Calculated properties

At the optB88-vdW level, WMoS2Se2 (Pm, monoclinic) (remark: doubtful) shows a me* of 0.57 mₑ.
According to r2SCAN, CsPbBr2Cl (P4/mmm) (-1.6% biaxial strain in the (100) plane) has a me* of 0.23 mₑ.